Computed values

Crystal  Space group  Case  Functional  Result
RhTe (rhodium monotelluride)  P2$_1$/c, No. 14  (100) facet, sites: 1  RPA, on RPBE's structures  ΔE_O* (RPA) 2.01 eV; adsorption energy of OH in the random phase approximation 0.66 eV; ΔE_O* − ΔE_OH* at the RPA level 1.35 eV
Au$_{13}$AgCu$_8$Pd$_2$(001) slab  P4mm, No. 99  sites: 1  RPA, on RPBE's structures  ΔE_O* (RPA) 2.37 eV